r²SCAN+rVV10 on rev-vdW-DF2 geometries run on (111) face of bare iridium, ordered monolayer of the phosphonic acid C12H24F3O3P (R-PO(OH)2 → RPO3H* + ½ H2, R = 12,12,12-trifluorododecyl), surface density 4.49 molecules per nm², 2 in each cell (remark: this kind of calculation missed its lab check; such changes were mostly too negative) finished: coating-induced work function change = -0.32 eV
PBEsol + non-self-consistent spin-orbit coupling on rescaled r²SCAN geometries run on AuAl2 (Fm-3m), free-standing 0.5 nm thick (100) film, conduction along [011] at 300 K, 3 layers of atoms, each face ending in aluminum (remark: not checked against measurements) finished: ballistic conductance per unit width = 6.09 G₀/nm, ballistic conductance per unit cross-sectional area = 0.943 ×10¹⁵ S/m², ratio of ballistic conductance per cross-sectional area to that of the bulk = 1.42, conductivity relative to bulk at the same constant relaxation time = 1.18
B3LYP-D4/C-PCM run on second transition state in the aqueous cleavage of the Si-O bond of Si(CH3)(OH)2-OH (a cluster model of a low-k organosilicate) by water, 3 further explicit waters, in pure water, associative path; at this point: Si-O breaks and 2 H transfers finished: Si(central)–O(leaving) bond length = 1.854 angstrom, imaginary frequency (absolute value) = 718 cm^-1
r2SCAN run on Ge (Fd-3m) with Mg on 0.781% of the Ge sites (3.4×10²⁰ cm⁻³), periodic array of neutral dopants, at the undoped r2SCAN lattice, no spin-orbit coupling, conduction band edge taken at L (remark: not checked against measurements) finished: Fermi level depth below the valence band maximum (undoped host, rigid-band approximation, same hole concentration) = 0.328 eV, DOS at the Fermi level in the rigid-band approximation (undoped host, same hole density) = 3.4e+21 per eV per cm³
HSE06 run on orthorhombic PbZrO3, tin incorporated on the lead sublattice (Sn_Pb), Wyckoff site 4g, coordinated by 4 O atoms, average bond length 2.50 Å (remark: a charge may not be stable; the host's gap is unsure) finished: (0/−4) thermodynamic transition level above the valence band edge = 3.64 eV, (0/−4) thermodynamic transition level below the conduction band edge = 0.28 eV
HSE06 ΔSCF on r²SCAN+rVV10 geometries run on Si(100)-(2×1), with one OH and one H on each dimer, and every OH on the same side of the row, N atom (in a molecule with no bond to the surface; bonded to H and 2 Si; accepting an H bond from O, donating an H bond to O) of intact adsorbed SiMe3(NHSiMe3), coverage 0.85 per nm² (remark: its lab check passed, but had no case like this; the surface is metastable, as it has a lower form) finished: N 1s BE (vs. E_vac of the adsorbate-free surface, one-point calibration to experiment) = 402.38 eV
HSE06 run on InAl7N8 (Cm), B on In's site, an ordered alloy finished: emission linewidth at room temperature for electron capture by the +1 charge state = 0.73 eV
PBE0-D3(BJ)/SMD//B3LYP-D4 run on aqueous reaction of water with the Y2O3 model cluster YCl2(H2O)-OY(OH)2(H2O) that breaks the Y–O bond, microsolvated by 3 additional waters, hydrolysis in pure water (remark: this method missed its lab check; the metal has fewer neighbors than in many solids, so may react far more easily than its film; the metal may hold too few waters; ωB97M-V's barriers on metals are below measured ones; forms with a further bridge, which can be much lower, were left out) finished: Gibbs free energy barrier at 25 °C (largest rise from the reactants or any preceding minimum) = 47.2 kJ/mol, log10 of the pseudo-first-order Eyring rate constant per bond in s⁻¹ at 25 °C in pure water = 4.5
optB88-vdW on rev-vdW-DF2 geometries run on bare Pt(111), ordered monolayer of the sulfonic acid C4H10O3S (R-SO3H → RSO3* + ½ H2, R = butyl) (remark: this kind of calculation missed its lab check; at one density or more, includes a rearrangement of the surface) finished: coverage Γ of lowest E per molecule (tested at 3.75, 4.28 and 5) = 4.28 molecules/nm²
HSE06 run on a-Al2O3 on a-SiO2, Si atom (bonded to 3 O at 1.63 to 1.65 Å and 1 Si at 2.50 Å; 1.2 Å from the defect's centre; 3.8 Å into the amorphous SiO2 from the interface) at an O vacancy (charge 0; 2.9 Å into the amorphous SiO2 from the interface) in a stack (remark: one small model of the interface) finished: Si IAO charge (ground state) = 1.41 e
G0W0@ωB97X-D3(BJ)//ωB97X-D3(BJ) run on gaseous MoCl2(NCMe)2, name: bis(acetonitrile)dichloromolybdenum (remark: not checked against measurements) finished: ionisation energy of occupied level 1, counted from the highest, degenerate levels grouped = 6.7 eV, ionisation energy of occupied level 2, counted from the highest, degenerate levels grouped = 6.8 eV, ionisation energy of occupied level 3, counted from the highest, degenerate levels grouped = 7.5 eV, ionisation energy of occupied level 4, counted from the highest, degenerate levels grouped = 7.7 eV, ionisation energy of occupied level 5, counted from the highest, degenerate levels grouped = 9.4 eV, ionisation energy of occupied level 6, counted from the highest, degenerate levels grouped = 9.7 eV
rev-vdW-DF2 run on α-cristobalite SiO2(101) with 4.9 single silanols per nm², band of the O-H stretch of OH bonded to Hf (the 3rd highest in wavenumber of 3 such; one mode per cell) at the reacting site after the step O-HfCl(OH)2* + H2O → O-Hf(OH)3* + HCl (earlier: HfCl4 binds at O-H and loses Cl as HCl, then H2O replaces the grafted group's Cl with OH, releasing HCl (twice)), 1.6 nm² cell (remark: the product may have lower forms) finished: average length of the stretching bonds = 0.973 angstrom